Calculated properties

According to r2SCAN, interstitial hydrogen next to substitutional magnesium on the silicon site in alpha-quartz silicon dioxide has a transition level above valence band (0/-1) of 1.39 eV. According to HSE06, a tin interstitial in TlI-type tin(II) sulfide (remark: further charges may be stable; By its imaginary polar vibration the perfect crystal would distort at 0 K, and these numbers are for the undistorted form) has a transition level above valence band (+2/+1) of 0.57 eV, a transition level below conduction band (+2/+1) of 0.00 eV, a transition level above valence band (+1/0) of 0.57 eV and a transition level below conduction band (+1/0) of 0.00 eV. At the HSE06 level, Mg on Al's site in Rb2NaAl6F21 (C2) (site 4c at 0.19 0.72 0.31) (remark: further charges may be stable; By its imaginary polar vibration the perfect crystal would distort at 0 K, and these numbers are for the undistorted form) shows a transition level above valence band (0/-1) of 1.35 eV and a transition level below conduction band (0/-1) of 8.22 eV. At the HSE06 level, substitutional fluorine on the tellurium site in KLaTe2 (R-3m, #166) shows a transition level above valence band (+1/0) of 2.14 eV and a transition level below conduction band (+1/0) of 0.06 eV.